Calculated properties

Crystal, Space group, Functional, Result
Ca6Se3Te2S, C2/m, r2SCAN, hole mass (harmonic mean over directions) 0.431 m_e; highest zone-centre vibration of the computed cell 250.8 cm⁻¹; energy of mixing from Ca2SeTe and Ca2SeS in the R-3m structure 19.18 meV/atom
K2TeSOF4, Cm, PBEsol, static dielectric constant 6.7